compound; system; theory; remark; result
rearranged form of amorphous Al2O3 with F; one impact of a neutral 25 eV Ar atom, incident along the normal, on a line that passes 0.41 Å from Al 1.6 Å below the top and 1.94 Å from O 0.8 Å below the top, slab at 0 K, depths below the host's highest atom, negative above it; r2SCAN molecular dynamics; "one trajectory, not a mean; a learned potential made the glass"; "kinetic energy of the slab (at 1.2 fs) 0.00 eV; kinetic energy of the slab (at 7.1 fs) 0.00 eV; kinetic energy of the slab (at 13 fs) 0.01 eV; kinetic energy of the slab (at 19 fs) 0.18 eV; kinetic energy of the slab (at 25.4 fs) 3.65 eV; kinetic energy of the slab (at 28.3 fs) 8.74 eV"
amorphous SiO2 with 2.1 OSiMe3/nm² and 2.1 OH/nm²; one impact of a neutral 50 eV Ar atom, normal incidence (θ = 0°), target point 0.1 Å from the highest Si atom, passing 1.55 Å from H 1.8 Å above the top and 1.67 Å from H 1.9 Å above the top, slab held at 0 K, depth below the uppermost host atom (negative values above it); r2SCAN molecular dynamics; "the total energy wasn't well conserved; one trajectory, not a mean; a learned potential made the glass"; "kinetic energy of the slab (at 24.6 fs) 20.22 eV; kinetic energy of the slab (at 51.1 fs) 30.80 eV; kinetic energy of the slab (at 74.4 fs) 22.98 eV; kinetic energy of the slab (at 114.7 fs) 17.61 eV; kinetic energy of the slab (at 317.2 fs) 15.67 eV"
Si(100)-(2×1), with one H on each dimer atom, after adding 5.1 HF per nm²; one impact of a neutral 25 eV Ar atom, normal impact, in-plane distance from the aim point 1.55 Å for F (height 0.4 Å) and 1.44 Å for Si (depth 0.5 Å), sample at 0 K, depths referenced to the topmost host atom, negative outward; r2SCAN molecular dynamics; one trajectory, not a mean; "kinetic energy of the slab (at 1.2 fs) 0.00 eV; kinetic energy of the slab (at 7.1 fs) 0.00 eV; kinetic energy of the slab (at 13 fs) 0.03 eV; kinetic energy of the slab (at 19 fs) 0.57 eV; kinetic energy of the slab (at 21.5 fs) 1.28 eV; kinetic energy of the slab (at 25.4 fs) 2.68 eV"
Cl-covered monoclinic HfO2(-111) with 2.3 terminal (on-top) and 6.9 bridging Cl per nm²; one impact of a neutral 15 eV Ar atom, incident along the normal, aimed at a point 0.1 Å from the highest atom, which is Cl, on a line that passes 0.07 Å from Cl 2.1 Å above the top and 0.70 Å from Hf 0.2 Å below the top, slab at 0 K, depths below the host's highest atom, negative above it; r2SCAN molecular dynamics; "the total energy wasn't well conserved; one trajectory, not a mean"; "kinetic energy of the slab (at 98.8 fs) 4.96 eV; kinetic energy of the slab (at 133.9 fs) 5.79 eV; kinetic energy of the slab (at 166.9 fs) 6.41 eV; kinetic energy of the slab (at 208.9 fs) 5.56 eV; kinetic energy of the slab (at 292.9 fs) 5.45 eV"
clean Cu(111) dosed with 9.1 Cl atoms per nm²; one impact of a neutral 25 eV Ar atom, normally incident, offset 0.1 Å from the centre of the widest interatomic gap at the top, straight-line path 0.09 Å from one Cu 0.5 Å below the top and 1.39 Å from a second Cu 2.5 Å below the top, Ts = 0 K, depth positive into the host from its highest atom, negative above; r2SCAN molecular dynamics; "the total energy wasn't well conserved; one trajectory, not a mean"; kinetic energy of the slab (at 516.5 fs) 4.33 eV